Crystal  Symmetry  Method  Remark  Result
intermetallic TiCu4Cd  F-43m, cubic  r²SCAN-L  -  cell volume per atom 13.8 Å3/atom
intermetallic Ca2MgAu2  Immm, orthorhombic  DFT (PBEsol)  -  softest optical mode frequency at q = 0 (negative if unstable) 55.91 cm⁻¹
intermetallic Nb5Mo4Co  P4/mmm, tetragonal  DFT (PBEsol)  -  optical reflectance for 589 nm light 62.19 %; real part of the complex refractive index at 589 nm 3.077; k at 589 nm 3.992; real part of the complex refractive index at 193 nm 0.865; k at 193 nm 3.020
C7H6N4Se  P-1  rVV10  doubtful  CBM effective mass 4.52 m₀